Calculated properties

At the r²SCAN level, the Mg–H complex (Mg(Hf)–Hᵢ) in monoclinic hafnium dioxide (μ_tot(q = -2) = 1 μB, μ_tot(q = -3) = 0 μB, q = -2 in a metastable atomic configuration) (remark: one charge is never the lowest (negative U); the pair isn't bound at some charges; from an extrapolated curve; such values missed their lab check) shows a lattice relaxation energy in charge state -3, starting from the relaxed structure of charge state -2 of 2.95 eV.
According to PBEsol on HSE06 geometries, the C–Ti complex (C(O)–Ti(Zr)) in monoclinic zirconium oxide (charge +1, spin 1/2, on the O site with 3 Zr at a mean 2.09 Å, about C1 symmetry, nucleus: C with 1 O at 1.37 Å, 1 Ti at 1.97 Å and 2 Zr at 2.39 to 2.69 Å, part of the defect and with the most spin) (remark: this charge is never the stable one) has a ¹³C Fermi contact term a of 39.0 MHz, a dipolar ¹³C hyperfine coupling constant T (A∥ = a_iso + 2T) of 44.5 MHz and a Voronoi spin population of the atom of 0.505 electrons.
At the ωB97M-V/SMD//B3LYP-D4 level, Zr(OH)₃–OZr(OH)₃ + H2O (aqueous Zr–O cleavage, ZrO₂ cluster model) (+6 explicit H2O, pure H2O, hydrolysis) (remark: this method missed its lab check; the metal has fewer neighbors than in many solids, so may react far more easily than its film; the metal may hold too few waters; ωB97M-V's barriers on metals are below measured ones; forms with a further bridge, which can be much lower, were left out) shows an activation free energy at 25 °C (largest rise from the reactants or any earlier minimum) of 46.2 kJ mol⁻¹ and a log10 of the per-bond transition state theory rate in s⁻¹ at 25 °C in pure H2O of 4.7.
At the harmonic transition-state theory on RPBE//rev-vdW-DF2 level, CuI* decomposition to Cu* + I* over Al-terminated θ-CuAl₂ (001) pre-covered by 15.7 Al nm⁻² (surface cell area 1.46 nm²) (remark: the surface itself rearranges) shows a log10 of the probability of reaction per surface impingement from the gas at 300 °C of 0.0.
At the harmonic transition-state theory on rev-vdW-DF2 level, the reaction AlCl* → Al* + Cl* on Al/Rh-terminated RhAl(110) precovered with 5.9 Cl per nm² (surface cell area 1.01 nm²) (remark: this method missed its lab check on clean surfaces' barriers; an adsorbed state may be short-lived; only an estimate, as no saddle converged) shows a 200 °C forward rate constant, log10(k/s⁻¹) of -2.9, a 300 °C forward rate constant, log10(k/s⁻¹) of -0.2, a 400 °C forward rate constant, log10(k/s⁻¹) of 1.6 and a log10(k_rev/s⁻¹) at 300 °C, per site at unit coverages of 11.4.
At the HSE06-D3(BJ)//r2SCAN+rVV10 level, the ligand transfer F* + Zn(CH3)2 → CH3* + ZnF(CH3), which hands CH3 to a top Al atom (originally bonded to 6 F) on α-AlF₃(011̄2), six-coordinated site (1.92 nm² surface cell) (remark: not checked against measurements) shows an energy of the deepest well located, relative to the separated reactants of -1.48 eV and an energy of the separated products relative to the most strongly bound state found of 2.41 eV.
According to r2SCAN molecular dynamics, the recoil ejection of SiF3 from the surface of (100) face of silicon, 2×1 reconstructed and covered with one hydrogen per dimer atom, after gaining 5.1 HF units per square nanometer (5.412 eV of recoil energy imparted along the outward normal to the entire SiF₃ moiety, attached via 1 Si–Si bond with its Si lying 1.48 Å beneath the topmost atom, 1.18 nm² simulation cell, 0 K, single run) has a normal kinetic energy of SiF₃ at 298.3 fs of 0.07 eV and a normal kinetic energy of SiF₃ at 430.3 fs of 0.06 eV.
At the r²SCAN level, the Al–Zr complex (Al(Si)–Zr(Si)) in α-quartz silicon dioxide (lowest-energy structure taken separately for each charge) (remark: the pair may not be bound; not checked against measurements) shows a relaxation volume in charge state -1 with the Fermi level at the valence band maximum of 29.7 Å^3, a charge-state -1 relaxation volume, Fermi level pinned to the conduction band edge of 14.8 Å^3, a strain derivative of the defect formation energy, dE_f/dε, for biaxial tension in the (001) plane, q = -1, E_F at the VBM of -133 meV/%, a rate of change of the formation energy with uniaxial-stress tensile strain along [100], q = -1, Fermi energy at the valence band edge, lowest value over orientations of -86 meV/% and a formation energy change per unit tensile strain under [100] uniaxial stress, highest value over orientations, q = -1, E_F at the valence band maximum of -8 meV/%.
At the transition-state theory on HSE06-D3(BJ)//r2SCAN+rVV10 with a ωB97M-V cluster correction level, the etch step (*Ge)2(*GeH)Ge(OH) + HBr(g) → (*Ge)2GeBr(OH) + *GeH2 (HBr breaking the Ge-Ge dimer bond) on Ge(100)-(2×1) surface with one OH and one H per dimer (all OH on the same side of the dimer row) (at the Ge (initially O 1.80 Å, Ge 2.44/2.45/2.51 Å) where the 2.51 Å bond breaks, 1.28 nm² cell area) (remark: r2SCAN+rVV10 missed its lab check on barriers; a higher saddle may lie on the way; a proton is already shared or passed in the adsorbed state) shows a decadic logarithm of the barrier-crossing rate constant in s⁻¹ from the adsorbed state at 25 °C of -16.1, a decadic logarithm of the barrier-crossing rate constant in s⁻¹ from the adsorbed state at 250 °C of -3.4 and a decadic logarithm of the barrier-crossing rate constant in s⁻¹ from the adsorbed state at 600 °C of 3.4.
At the DD-RSH-CAM level, an Ir substitutional on Ti in cubic strontium titanium oxide (#221) shows a d_min(Ir–O), q = 0 of 1.96 angstrom, an off-center distance of the Ir dopant, charge state 0 of 0.00 angstrom, a d_min(Ir–O), q = -1 of 2.02 angstrom and an off-center distance of the Ir dopant, charge state -1 of 0.00 angstrom.
At the GGA-PBEsol level, an NbOI2-type monolayer of ZrOF2 (relaxed from a polar start) (remark: the same calculation in r2SCAN+rVV10 missed its lab check; it has no polar well) shows a metal off-centring along the M–O chain axis of 0.000 angstrom.
According to GGA-PBEsol, the band of the torsion of CH3 bonded to N (one mode per cell) at the reacting site after the step SiMe3(NMe2) → SiMe3* + NMe2* on bare (110) surface of GaAs (cell area 1.4 nm²) (remark: not checked against measurements; the product may have lower forms; rough, from few k-points) has an IR band intensity per simulation cell (sum over both field directions parallel to the surface) of 12 km/mol.
According to HSE, Pd interstitial inside the layer of free-standing monolayer 2H-MoSe₂ (remark: the same atoms are lower as another defect; such sites, shapes and spins missed their lab check) has a net spin magnetic moment (q = +2) of 0.0 μB, a shortest Pd–Se bond length, charge state +2 of 2.38 angstrom, a Bader charge of Pd for the defect in charge state +2 of -0.15 e, a net spin magnetic moment (q = +1) of 1 μB, a shortest Pd–Se bond length, charge state +1 of 2.38 angstrom and a Bader charge of Pd for the defect in charge state +1 of -0.14 e.
At the rev-vdW-DF2 level, an ordered monolayer of the sulfonic acid C8H18O3S (R-SO3H → RSO3* + ½ H2, R = octyl) on bare (111)-oriented silver surface (3.97 molecules per square nanometre, with 2 in the computational cell) (remark: not checked against measurements) shows a grafting energy per molecule from the vapour onto the ungrafted surface (favourable when negative) of -1.38 eV, a reaction energy per unit area relative to the uncoated surface and gas-phase molecules (negative = favorable) of -5.5 eV/nm² and a work function of the bare surface of 4.80 eV.
According to PBEsol on r2SCAN geometries, an extra Ga atom in amorphous Ta4N (relaxed from the largest voids, mean over sites) (remark: the same calculation in r2SCAN missed its lab check; a learned potential made the glass; single hops understate the barrier to diffusion) has a minimum migration energy for one hop of 2.12 eV and an E_sol(TS) of the lowest-barrier hop, ref. bulk Ga of 1.43 eV.
According to r²SCAN, an O atom (bonded to 2 In and 1 Ga; 3.69 Å from the defect) at an O vacancy holding one H (charge +1; as H on metal; the missing O was bonded to 2 In and 1 Ga; nearest metals Ga at 1.7 Å, In at 2.1 Å, In at 2.3 Å, Ga at 3.4 Å and Ga at 3.5 Å) in a-InGaO (In:Ga = 1:2) (remark: not checked against measurements; a learned potential made the glass; without the cell's charged background, about 0.2 eV higher per unit of positive charge; with the core hole its sign may differ) has an O 1s binding energy shift in the initial-state approximation, relative to the O mean in the pristine film of -0.56 eV and a defect-induced initial-state shift in the O 1s binding energy of the same atom of 0.08 eV.
At the RPBE ΔSCF on r2SCAN+rVV10 geometries level, a Mg atom (bonded to 7 C, and to N of the surface) of intact adsorbed MgCp2 on clean (100) facet of the cubic polymorph of TaN (distorted structure) (coverage 0.65 × 10¹⁴ cm⁻²) (remark: not checked against measurements; the thin slab distorts; the surface is metastable, as it has a lower form; partly dissociated, with a bond stretched by over 18%; the slab is probably too thin, so it may be 0.4 eV off) shows a core-level Mg 2p3/2 binding-energy shift (relative to Mg bonded to 10 C in gaseous MgCp2, after adding the adsorbate-free surface's work function) of -1.95 eV.
According to BEEF-vdW on rev-vdW-DF2 geometries, an ordered monolayer of the carboxylic acid C13H10O2 (R-COOH → RCOO* + ½ H2, R = biphenyl-4-yl) on bare (111)-oriented nickel surface (4.81 molecules per square nanometre, with 2 in the computational cell) (remark: not checked against measurements) has a grafting energy per molecule from the vapour onto the ungrafted surface (favourable when negative) of -1.04 eV and a work function of the bare surface of 5.28 eV.
At the transition-state theory on HSE06//r2SCAN+rVV10 with r2SCAN+rVV10's prefactor level, Zn/1T-SnS₂ monolayer (single adatom) (remark: the same calculation in r2SCAN+rVV10 missed its lab check on barriers) shows a rate constant k_hop(25 °C) per path, easiest direction of 5.8e-06 s⁻¹, a rate constant k_hop(100 °C) per path, easiest direction of 0.024 s⁻¹, a rate constant k_hop(250 °C) per path, easiest direction of 320 s⁻¹ and a rate constant k_hop(400 °C) per path, easiest direction of 63000 s⁻¹.
At the r²SCAN level, nickel trialuminide (#62) (cementite-type structure, axes c < a < b, in shear on (010) along [100], other stresses relaxed) shows a length of the most stretched Ni–Al bond at 0% shear strain of 2.457 angstrom, a length of the most stretched Ni–Al bond at 1.4% shear strain of 2.468 angstrom, a length of the most stretched Ni–Al bond at 3.5% shear strain of 2.487 angstrom, a length of the most stretched Ni–Al bond at 7% shear strain of 2.524 angstrom, a length of the most stretched Ni–Al bond at 10.5% shear strain of 2.568 angstrom and a length of the most stretched Ni–Al bond at 14% shear strain of 2.621 angstrom.
At the r2SCAN + transition-state theory with a kT/h prefactor level, near-interface Si dangling bond (back bonds: 2 Si, 1 O) in HfO₂ on Si(001) (0.4 Å into the Si from interface 1, the upper (001) face of Si against HfO2, total charge 0, reaction: Si-H + H2O → Si-OH + H2) (remark: one path at one site in one model; more than one step, with one saddle converged; not checked against measurements) shows a base-10 logarithm of the reverse rate constant (s⁻¹) including zero-point energy at 125 °C of -13.7 and a base-10 logarithm of the reverse rate constant (s⁻¹) including zero-point energy at 400 °C of -2.6.
According to r2SCAN ΔSCF on r2SCAN+rVV10 geometries, a C atom (bonded to 3 H and O; C-O 1.44 Å) of intact adsorbed SiPh(OMe)3 on OH-terminated amorphous Al₂O₃ (7.2 OH nm⁻²) (coverage 0.45 × 10¹⁴ cm⁻²) (remark: not checked against measurements; one small patch, and a learned potential made the glass; the surface is metastable, as it has a lower form) has a core-level C 1s binding-energy shift (relative to C bonded to 3 H and O in gaseous SiPh(OMe)3, 1.42 Å from its heavy neighbour) of -0.19 eV, an initial-state part of the C 1s shift (relative to C bonded to 3 H and O in gaseous SiPh(OMe)3, 1.42 Å from its heavy neighbour) of 0.47 eV and a final-state (screening) part of the C 1s shift (relative to C bonded to 3 H and O in gaseous SiPh(OMe)3, 1.42 Å from its heavy neighbour) of -0.66 eV.
According to LAK on r2SCAN geometries, an O atom (bonded to 3 Ga; 3.58 Å from the defect) at interstitial H (charge -1; as a hydroxyl; nearest metals Ga at 2.4 Å, Zn at 2.5 Å, Zn at 2.7 Å, Ga at 3.2 Å and Ga at 3.2 Å) in a-GaZnO (Ga:Zn = 2:1) (remark: such values missed their lab check; a learned potential made the glass; metals trap two of the electrons) has a ¹⁷O QCC (C_Q) of 5.66 MHz.
According to rev-vdW-DF2, the surface reaction HCHO(ads) → HCO(ads) + H(ads) on Ir(111) precovered with 1.9 ethylcyclopentadienyl groups per nm² (surface cell area 1.61 nm²) (remark: not checked against measurements) has a reaction energy at infinite separation of the adsorbed species of -0.43 eV.
At the HSE06 (relaxed in HSE06) level, interstitial H in amorphous In2O3 (in cells of 150 atoms) (sample-averaged) (remark: a learned potential made the glass; not checked against measurements; the RPA puts such levels lower in energy; some of its traps are shallow in r2SCAN, and may ionise in a larger cell) shows an E_CBM − ε(+1/-1), each charge state in its own ground-state site of -1.13 eV.
According to HSE06 ΔSCF on r2SCAN+rVV10 geometries, an O atom (in C2H6AlO; bonded to H and Al, and to La of the surface; accepting 2 H bonds from O) of the adsorbed product of the step O-AlEt2* + H2O → O-AlEt(OH)* + C2H6 (earlier: AlEt3 monomer binds at O-H and loses Et as C2H6) on hexagonal La₂O₃(0001) hydroxylated to 10.0 OH groups/nm² (coverage 0.83 × 10¹⁴ cm⁻²) (remark: not checked against measurements; one of several forms of this termination; the surface is metastable, as it has a lower form; the product may have lower forms; a little less sure, as it converged slowly) has a ΔBE(O 1s) vs. gas-phase H₂O (reference O bonded to 2 H) of -4.01 eV.
According to PBEsol on r2SCAN+rVV10 geometries, (001)-oriented polar orthorhombic Hf₀.₅Zr₀.₅O₂ (space group Pca2_1) between short-circuited (110)-oriented tungsten electrodes (8 cation planes, ordered alloy film, bcc W strained in-plane to the film, monodomain with abrupt interfaces, P from cubic fluorite, top electrode's first atomic layer swapped entirely for Ti, up-polarized (toward the top interface)) (remark: not checked against measurements; a band edge is near the Fermi level in r2SCAN+rVV10, so carriers may spill into the film; electrons in the film probably pin an interface's barrier) has a shift of the top interface's electron barrier from the unmodified interface's of -1.49 eV.
At the PBEsol on HSE06 geometries level, Al on B's site next to N on B's site in h-BN (P63/mmc) (at the measured lattice, charge -1, spin 1/2, about C1 symmetry, nucleus: N with 2 B at 1.41 Å and 1 Al at 1.80 Å, 3.4 Å from the atom with the most spin) (remark: this charge is never the stable one; a lower, rearranged state exists) shows a ¹⁴N Fermi contact hyperfine constant of 11.0 MHz, a dipolar hyperfine coupling T of ¹⁴N (A∥ = A_iso + 2T) of 2.27 MHz, an e²Qq/h (¹⁴N) of -2.54 MHz and a Voronoi spin population of the atom of 0.045 electrons.
At the RPBE level, PtAl2 (Fm-3m) (fluorite-type structure, in shear on (110) along [1-10], other stresses relaxed) (remark: past the first instability in r2SCAN) shows a Cauchy shear stress at 35% shear strain of 12.8 GPa, a Cauchy shear stress at 38.5% shear strain of 14.7 GPa, a Cauchy shear stress at 42% shear strain of 16.4 GPa and a Cauchy shear stress at 42.9% shear strain of 16.8 GPa.
At the rev-vdW-DF2 level, a bilayer of GaSe-type GaInSe2 (Se-Ga-In-Se from the bottom) on ZrSe2 in AbC AccA stacking (sites lettered from the bottom, anions in capitals, strained to a common lattice) (remark: not checked against measurements) shows an electrostatic potential step Δφ across the slab (vacuum above minus below) of -192.5 mV, an interlayer shear mode (SM) frequency for rigid layers of 14.3 cm⁻¹ and a rigid-layer LBM frequency of 28.5 cm⁻¹.
According to binary-encounter-Bethe (BEB) theory on Hartree-Fock orbitals with an ωB97M-V threshold, gaseous V(SMe)4 (name: tetrakis(methanethiolato)vanadium) (remark: not checked against measurements; its ionization threshold is unsure) has a total cross section for ionization by electron impact at 70 eV of 29.3 Å², a total cross section for ionization by electron impact at 100 eV of 28.0 Å², a total cross section for ionization by electron impact at 200 eV of 21.7 Å², a total cross section for ionization by electron impact at 500 eV of 12.5 Å² and a total cross section for ionization by electron impact at 1000 eV of 7.54 Å².
According to harmonic transition-state theory on optB88-vdW//rev-vdW-DF2, the reaction MoO2Br2* → MoOBr2* + O* on Si-terminated Mo3Si(110) precovered with 8.9 Si per nm² (1.35 nm² cell) (remark: the same calculation in rev-vdW-DF2 missed its lab check on clean surfaces' barriers; may be too fast, as any rise to the separated fragments isn't counted) has a 200 °C forward rate constant, log10(k/s⁻¹) of 10.0, a 300 °C forward rate constant, log10(k/s⁻¹) of 10.5, a 400 °C forward rate constant, log10(k/s⁻¹) of 10.9 and a log10 of the probability of reaction per surface impingement from the gas at 300 °C of 0.0.